Simulation summary

At the DFT-PBEsol level, the band of the symmetric C-H stretch of CH3 bonded to In (2 modes per cell) at the reacting site after the step Hf-O-H* + InMe3 → Hf-O-InMe2* + CH4 (earlier: HfCl4 binds at O-H and loses Cl as HCl, then H2O replaces the grafted group's Cl with OH, releasing HCl (three times)) on Q³ α-cristobalite SiO2(101) surface (4.9 SiOH nm⁻²) (slab model with a cell area of 1.6 nm²) (remark: such values missed their lab check in r2SCAN+rVV10; noisy force constants; the product may have lower forms) shows an intensity-weighted mean harmonic frequency of 2970 cm-1.